Simulation summary

With r²SCAN with HSE06 band edges, we obtain for Nb_Hf in beta-SrHfS3 (remark: further charges may be stable) a luminescence band width at 300 K for capture of a hole by the defect with charge 0 of 0.32 eV.

With r²SCAN+rVV10 with HSE06 band edges, we obtain for O on I's site in PbIBr [Pnma] (remark: further charges may be stable) a PL band width W(300 K) for electron capture by the 0 state of 0.52 eV.

With r²SCAN with HSE06 band edges, we obtain for V_O in Ba2ScSbO6 [Fm-3m, #225] (remark: further charges may be stable) a PL band width W(300 K) for electron capture by the +1 state of 0.69 eV.

Calculations on Si_P in strontium calcium phosphide (SrCaP2) [P-62m, #189] (2e site (0, 0, 0.19)) with r²SCAN+rVV10 with HSE06 band edges yield a luminescence band width at 300 K for capture of a hole by the defect with charge -1 of 0.27 eV.

With r²SCAN with HSE06 band edges, we obtain for V_O in barium titanium tin oxide (Ba2TiSnO6) [Fm-3m, #225] (remark: further charges may be stable) a luminescence band width at 300 K for capture of a hole by the defect with charge 0 of 0.66 eV.

With r²SCAN with HSE06 band edges, we obtain for V_S in lutetium gallium sulfide (Lu5GaS9) [P-1, #2] (2i site at (0.09, 0.98, 0.81)) (remark: further charges may be stable) a luminescence band width at 300 K for capture of a hole by the defect with charge +1 of 0.46 eV.

With r²SCAN with HSE06 band edges, we obtain for C on N's site in Ga3AlN4 [P-43m] (remark: further charges may be stable) a PL band width W(300 K) for electron capture by the 0 state of 0.48 eV.

With r²SCAN with HSE06 band edges, we obtain for Cr_Li in Li4InAsO6 [C2, #5] (site 2a: 0 0.67 0) a luminescence band width at 300 K for capture of a hole by the defect with charge +1 of 0.74 eV.

With r²SCAN with HSE06 band edges, we obtain for F_O in Bi6MgO8(SO4)2 [C2, #5] (Wyckoff site 2b, x = 0, y = 0.28, z = 0.5) a luminescence band width at 300 K for capture of a hole by the defect with charge 0 of 0.69 eV.

Calculations on Al_Ti in RTP (RbTiO(PO4)) (site 4a: 0.25 0.76 0.82) with r²SCAN with HSE06 band edges yield a PL band width W(300 K) for electron capture by the 0 state of 0.84 eV.

Calculations on Al_Ge in GeSi2O6 [C2/c, #15] with r²SCAN with HSE06 band edges (remark: further charges may be stable) yield a PL band width W(300 K) for electron capture by the 0 state of 0.87 eV.

Calculations on V_Zn in Zn2GaPN4 [I-4, #82] (Wyckoff site 2c, atomic coordinates 0, 0.5, 0.25) with r²SCAN with HSE06 band edges (remark: further charges may be stable) yield a PL band width W(300 K) for electron capture by the -1 state of 0.57 eV.

Calculations on Ca_In in calcium indium oxide (CaIn2O4) [Fd-3m, #227] with r²SCAN with HSE06 band edges (remark: further charges may be stable) yield a PL band width W(300 K) for electron capture by the 0 state of 0.59 eV.

With r²SCAN with HSE06 band edges, we obtain for V_Sr in Ba6SrZr(BO3)6 [R-3, #148] a PL band width W(300 K) for electron capture by the -1 state of 0.77 eV.

Calculations on V_Mg in magnesium aluminum oxide (Mg3Al14O24) [Cm, #8] (site 2a: 0.51 0 0.76) with r²SCAN with HSE06 band edges yield a PL band width W(300 K) for electron capture by the -1 state of 0.78 eV.

With r²SCAN with HSE06 band edges, we obtain for V_O in KCa4(BO3)3 [Ama2, #40] (Wyckoff site 4b, x = 0.25, y = 0.03, z = 0.59) (remark: further charges may be stable) a luminescence band width at 300 K for capture of a hole by the defect with charge 0 of 0.87 eV.

With r²SCAN+rVV10 with HSE06 band edges, we obtain for F_S in lanthanum bismuth sulfide (La4Bi2S9) [Pnma, #62] (Wyckoff site 4c, atomic coordinates 0.5, 0.25, 0.61) a luminescence band width at 300 K for capture of a hole by the defect with charge -1 of 0.39 eV.

Calculations on F on S's site in SiS2 [P21/c] (site 4e at 0.25 0.14 0.49) with r²SCAN+rVV10 with HSE06 band edges yield a luminescence band width at 300 K for capture of a hole by the defect with charge 0 of 0.59 eV.

With r²SCAN with HSE06 band edges, we obtain for Ti vacancy in SrTiO3 [Imma] (remark: further charges may be stable; By its imaginary polar vibration the perfect crystal would distort at 0 K, and these numbers are for the undistorted form) a PL band width W(300 K) for electron capture by the +1 state of 0.78 eV.

With r²SCAN+rVV10 with HSE06 band edges, we obtain for As_S in TlSbP2S6 [P21, #4] (site 2a: 0.17 0.41 0.52) a luminescence band width at 300 K for capture of a hole by the defect with charge -2 of 0.43 eV.

With r²SCAN with HSE06 band edges, we obtain for S_In in bismuth indium sulfide (Bi3In5S12) [C2/m, #12] (site 2a: 0 0 0) a PL band width W(300 K) for electron capture by the 0 state of 0.30 eV.

Calculations on Ta_i in thoreaulite (SnTa2O6) with r²SCAN with HSE06 band edges (remark: further charges may be stable) yield a luminescence band width at 300 K for capture of a hole by the defect with charge +4 of 0.51 eV.

Calculations on Mn on Ga's site in K6Na3GaSb4 [P63/mmc] with r²SCAN+rVV10 with HSE06 band edges yield a luminescence band width at 300 K for capture of a hole by the defect with charge -1 of 0.29 eV.

With r²SCAN+rVV10 with HSE06 band edges, we obtain for La_Ge in TlLaGeSe4 [Pbca, #61] a PL band width W(300 K) for electron capture by the 0 state of 0.40 eV.

With HSE06 hybrid DFT, we obtain for F on O's site in Ba2Bi2O5 [P21/c] (site 4e at 0.31 0.73 0.96) a luminescence band width at 300 K for capture of a hole by the defect with charge 0 of 0.57 eV.

Calculations on Co_Si in Si-I with r²SCAN with HSE06 band edges yield a luminescence band width at 300 K for capture of a hole by the defect with charge -1 of 0.31 eV.

Calculations on S on N's site in Li3BN2 [P21/c] (site 4e at 0.49 0.2 0.13) with r²SCAN with HSE06 band edges yield a luminescence band width at 300 K for capture of a hole by the defect with charge 0 of 0.86 eV.

With r²SCAN with HSE06 band edges, we obtain for Ti_Ta in tantalum vanadium oxide (TaVO5) [P21/c, #14] (4e site (0.44, 0.75, 0.8)) a PL band width W(300 K) for electron capture by the 0 state of 0.50 eV.

With r²SCAN with HSE06 band edges, we obtain for V_F in lithium hafnium fluoride (Li2HfF6) [P-31m, #162] (remark: further charges may be stable) a luminescence band width at 300 K for capture of a hole by the defect with charge 0 of 0.84 eV.

Calculations on Ni_Zn in cadmium zinc selenide (CdZnSe2) [P-4m2, #115] with r²SCAN+rVV10 with HSE06 band edges yield a PL band width W(300 K) for electron capture by the +1 state of 0.27 eV.

With r²SCAN with HSE06 band edges, we obtain for Mo_V in aluminum vanadium oxide (AlVO4) [C2/m, #12] (remark: further charges may be stable) a luminescence band width at 300 K for capture of a hole by the defect with charge 0 of 0.61 eV.

With r²SCAN+rVV10 with HSE06 band edges, we obtain for V_O in Te2SO7 [Pmn21, #31] (site 2a: 0 0.06 0.09) (remark: further charges may be stable; The perfect crystal gains by a distortion that a defect or a carrier set off in another calculation, so it is probably unstable at 0 K, and these numbers are for the undistorted form) a PL band width W(300 K) for electron capture by the +2 state of 0.75 eV.